First-principles data

compound & case & functional & remark & result \\
\hline
cubic BAs & antimony-for-boron substitution (Sb$_{B}$), charge state +2 & r²SCAN + T-matrix & not checked against measurements & phonon frequency at the scattering resonance 3.0 THz \\
gaseous FeBr2(CO)2⁻ & anion of: dibromodicarbonyliron & ωB97M-V//ωB97X-D3(BJ) & - & ground state multiplicity M 4 \\
bare NiAl(110) & surface Al atom (bonded to 6 Ni and 4 Al, and to F of the adsorbate; 0.1 Å above the adsorbate-free surface's top heavy atom; one of 2 alike) beside reacted XeF2 (split into Xe (with no bond to the surface) and 2 × F (on Al)), coverage 1.08 per nm² & RPBE ΔSCF on r²SCAN+rVV10 geometries & its lab check passed, but had no case like this; its calibration, in a metal, may not carry over; other products may be lower & binding energy E$_b$ of the aluminum 2p3/2 level with respect to the Fermi energy after calibration to one experimental line 72.96 eV \\
aqueous conversion of [Ti(NH3)(H2O)5]³⁺ (octahedral, doublet) to [Ti(NH3)(H2O)6]³⁺ (pentagonal bipyramidal, doublet) & stoichiometry completed with H₂O(l) & ωB97M-V/SMD//B3LYP-D4 with no outer waters & not checked against measurements & standard Gibbs energy change at 25 °C 24.0 kJ mol⁻¹ \\